{"compound": "the reactant complex of the gas-phase ligand exchange Ta((CH3)3CN)(N(CH3)2)3 + Al(CH3)3 → Ta((CH3)3CN)(N(CH3)2)2(CH3) + Al(N(CH3)2)(CH3)2", "system": "singlet", "method": "PBE0-D3(BJ)//ωB97X-D3(BJ)", "remark": "not checked against measurements", "enthalpy at 298 K relative to the separated reactants [kJ/mol]": -94.1}
{"compound": "Ge(100)-(2×1) surface made up of H–Ge–Ge–SH dimers with all SH groups on one side of the row", "system": "band of the bend of SH bonded to Ge (the higher in wavenumber of 2 such; one mode per cell) at the reacting site before the step S-H* + HfCl4 → S-HfCl3* + HCl, 1.3 nm² supercell", "method": "DFT (PBEsol)", "remark": "not checked against measurements", "infrared intensity (per cell, field normal to the surface) [km/mol]": 0.1}